DFT results

We ran HSE06 hybrid DFT on Si-site Y (Y_{Si}) in 4H-SiC (lowest-energy configuration for each charge state) (remark: not checked against measurements) and found that its relaxation volume (charge -1, Fermi level at the valence band top) is 14.8 Å³, its relaxation volume (charge -1, Fermi level at the conduction band bottom) is 14.4 Å³, its slope of the formation energy with tensile biaxial strain in the (001) plane (charge -1, Fermi level at the valence band top) is -410 meV/% and its slope of the formation energy with tensile strain under uniaxial stress along [100] (charge -1, Fermi level at the valence band top) is -162 meV/%. When Si-site Y (Y_{Si}) in alpha-quartz SiO2 (lowest-energy configuration for each charge state) is calculated with HSE06 hybrid DFT (remark: not checked against measurements), the relaxation volume (charge -1, Fermi level at the valence band top) is 32.4 Å³, the relaxation volume (charge -1, Fermi level at the conduction band bottom) is 15.6 Å³, the slope of the formation energy with tensile biaxial strain in the (001) plane (charge -1, Fermi level at the valence band top) is -128 meV/%, the slope of the formation energy with tensile strain under uniaxial stress along [100] (charge -1, Fermi level at the valence band top, minimum over orientations) is -100 meV/% and the slope of the formation energy with tensile strain under uniaxial stress along [100] (charge -1, Fermi level at the valence band top, maximum over orientations) is 15 meV/%. We ran r2SCAN meta-GGA on a pair made of O-site F and Ga-site Li (F_{O}–Li_{Ga}) in monoclinic Ga2O3 (lowest-energy configuration for each charge state) (remark: not checked against measurements) and found that its relaxation volume (charge -1, Fermi level at the valence band top) is 0.4 Å³, its relaxation volume (charge -1, Fermi level at the conduction band bottom) is -6.8 Å³, its slope of the formation energy with tensile biaxial strain in the (001) plane (charge -1, Fermi level at the valence band top) is -7 meV/% and its slope of the formation energy with tensile strain under uniaxial stress along [100] (charge -1, Fermi level at the valence band top) is -1 meV/%. When Al-site Ni (Ni_{Al}) in alpha-Al2O3 (R-3c) (lowest-energy configuration for each charge state) is calculated with r2SCAN meta-GGA (remark: not checked against measurements), the relaxation volume (charge -1, Fermi level at the valence band top) is 4.5 Å³ and the relaxation volume (charge -1, Fermi level at the conduction band bottom) is -3.5 Å³. We ran DD-r2SCAN on a pair made of a Sn vacancy defect and a H interstitial (Vac_{Sn}–H_{i}) in rutile SnO2 (P42/mnm) (lowest-energy configuration for each charge state) (remark: not checked against measurements) and found that its relaxation volume (charge -2, Fermi level at the valence band top) is 6.5 Å³ and its relaxation volume (charge -2, Fermi level at the conduction band bottom) is -10.7 Å³. When a pair made of a native O interstitial and a native O interstitial (O_{i}–O_{i}) in monoclinic HfO2 (lowest-energy configuration for each charge state) is calculated with DD-r2SCAN (remark: not checked against measurements), the relaxation volume (charge +1, Fermi level at the valence band top) is 9.1 Å³ and the relaxation volume (charge +1, Fermi level at the conduction band bottom) is 10.4 Å³. When a pair made of a substitutional N impurity and a C interstitial (N_{Si}–C_{i}) in diamond cubic Si (lowest-energy configuration for each charge state) is calculated with r2SCAN meta-GGA, the relaxation volume (charge -1, Fermi level at the valence band top) is -22.7 Å³, the relaxation volume (charge -1, Fermi level at the conduction band bottom) is -19.8 Å³, the slope of the formation energy with tensile biaxial strain in the (001) plane (charge -1, Fermi level at the valence band top, minimum over orientations) is 81 meV/%, the slope of the formation energy with tensile biaxial strain in the (001) plane (charge -1, Fermi level at the valence band top, maximum over orientations) is 345 meV/%, the slope of the formation energy with tensile strain under uniaxial stress along [110] (charge -1, Fermi level at the valence band top, minimum over orientations) is 19 meV/% and the slope of the formation energy with tensile strain under uniaxial stress along [110] (charge -1, Fermi level at the valence band top, maximum over orientations) is 214 meV/%. When B-site Co (Co_{B}) in c-BAs (lowest-energy configuration for each charge state) is calculated with HSE06 hybrid DFT (remark: not checked against measurements), the relaxation volume (charge -1, Fermi level at the valence band top) is 13.0 Å³, the relaxation volume (charge -1, Fermi level at the conduction band bottom) is 14.0 Å³, the slope of the formation energy with tensile biaxial strain in the (001) plane (charge -1, Fermi level at the valence band top) is -179 meV/% and the slope of the formation energy with tensile strain under uniaxial stress along [110] (charge -1, Fermi level at the valence band top) is -88 meV/%. When Zr-site As (As_{Zr}) in m-ZrO2 (lowest-energy configuration for each charge state) is calculated with DD-r2SCAN (remark: not checked against measurements), the relaxation volume (charge -1, Fermi level at the valence band top) is 8.1 Å³, the relaxation volume (charge -1, Fermi level at the conduction band bottom) is 7.8 Å³, the slope of the formation energy with tensile biaxial strain in the (001) plane (charge -1, Fermi level at the valence band top) is -83 meV/% and the slope of the formation energy with tensile strain under uniaxial stress along [100] (charge -1, Fermi level at the valence band top) is -101 meV/%. When Al-site Ru (Ru_{Al}) in khatyrkite (CuAl2) is calculated with DFT (PBEsol) (remark: not checked against measurements), the relaxation volume is -6.2 Å³, the slope of the formation energy with tensile biaxial strain in the (001) plane is -30 meV/% and the slope of the formation energy with tensile strain under uniaxial stress along [100] is -10 meV/%. When a Cu interstitial (Cu_{i}) in rhombohedral perovskite LaAlO3 (at the lowest point of the migration energy curve) is calculated with r2SCAN meta-GGA (remark: rough, as the host's stress is far from linear; depends on the cell's size; not checked against measurements), the relaxation volume (charge +2, Fermi level at the valence band top) is 15.7 Å³ and the relaxation volume (charge +2, Fermi level at the conduction band bottom) is 13.8 Å³. We ran r2SCAN meta-GGA on a Ti vacancy defect (Vac_{Ti}) in Ti5Si3 (P63/mcm) (Ti sublattice, 6g sites) and found that its relaxation volume (192-site supercell) is -0.6 Å³ and its distance from the vacant site to the nearest Si atom is 2.47 Å. When Pd on Al's site in wurtzite AlN (P63mc) (in its lowest form at each charge) is calculated with r2SCAN meta-GGA (remark: not checked against measurements), the relaxation volume (charge +1, Fermi level at the valence band top) is 5.7 Å³, the relaxation volume (charge +1, Fermi level at the conduction band bottom) is 12.4 Å³, the slope of the formation energy with tensile biaxial strain in the (001) plane (charge +1, Fermi level at the valence band top) is -103 meV/% and the slope of the formation energy with tensile strain under uniaxial stress along [100] (charge +1, Fermi level at the valence band top) is -37 meV/%. When a pair made of Ge-site P and a Si vacancy defect (P_{Ge}–Vac_{Si}) in zinc-blende SiGe (alloy with ordered site occupancies, energetically preferred defect structure taken separately for each charge) is calculated with DD-r2SCAN (remark: the spin is unsure; not checked against measurements), the relaxation volume (charge -1, Fermi level at the valence band top) is -16.8 Å³, the relaxation volume (charge -1, Fermi level at the conduction band bottom) is -14.1 Å³, the slope of the formation energy with tensile biaxial strain in the (001) plane (charge -1, Fermi level at the valence band top) is 118 meV/%, the slope of the formation energy with tensile strain under uniaxial stress along [110] (charge -1, Fermi level at the valence band top, minimum over orientations) is 16 meV/% and the slope of the formation energy with tensile strain under uniaxial stress along [110] (charge -1, Fermi level at the valence band top, maximum over orientations) is 98 meV/%. We ran RPBE on Sn on Nb's site in Nb (Im-3m) (remark: the same calculation in PBEsol missed its lab check) and found that its relaxation volume is 3.2 Å³, its slope of the formation energy with tensile biaxial strain in the (110) plane is -17 meV/% and its slope of the formation energy with tensile strain under uniaxial stress along [100] is -10 meV/%. When Si-site Pd (Pd_{Si}) in beta-Si3N4 (P63/m) (lowest-energy configuration for each charge state) is calculated with DD-r2SCAN (remark: the spin is unsure; not checked against measurements), the relaxation volume (charge -1, Fermi level at the valence band top) is 11.7 Å³ and the relaxation volume (charge -1, Fermi level at the conduction band bottom) is 9.4 Å³.